Computed values

The (010) surface of Mg₃Pd₃Ga₂ (space group No. 63) (film 9.9 angstroms in thickness) was studied in DFT (r2SCAN), where its mean distance to the nearest neighbour equals 2.601 Å, its distance between the film's outermost nuclei equals 8.579 Å and its shortest distance between two atoms equals 2.464 Å.
The (112̄0) surface of CsNdS₂ (space group No. 166) (film 6.3 angstroms in thickness) was studied in r2SCAN+SOC, where its largest spin moment on one atom equals 2.788 μB and its largest orbital moment on one atom, in size equals 0.602 μB.
Neutral interstitial Li in Rb₂PtAs₂ (space group No. 15) (supercell of 30 atoms) was studied in DFT (r2SCAN), where its computed gap between filled and empty levels equals 0.332 eV.
Within mTASK, Rb₂InGaAs₂O (space group No. 8) (remark: doubtful) is found to have a hole mass (harmonic mean over directions) of 0.513 m_e.
NbS (space group No. 156) was studied in HSE12s, where its density of states within about 0.4 eV of the Fermi level equals 0.502 states/eV per atom.
The (001) surface of ZnVO₃ (space group No. 62) (film 5.0 angstroms in thickness) was studied in SevenNet-0 (machine-learned potential), where its surface energy equals 0.73 J/m².
Within DFT-PBEsol, the (110) surface of Zr₃Se (space group No. 82) (film 7.8 angstroms in thickness) is found to have a density of states within about 0.2 eV of the Fermi level of 1.065 states/eV per atom.
HfTiMoCu (space group No. 99) was studied in MACE-MPA-0 (machine-learned potential), where its formation energy equals -0.14 eV per atom.